First-principles data

| compound | functional | remark | reaction energy with each species adsorbed separately [eV] |
|---|---|---|---|
| the reaction CH3* → CH2* + H* on Al-terminated D023-ZrAl3(110) | optB88-vdW//rev-vdW-DF2 | not checked against measurements | -0.19 |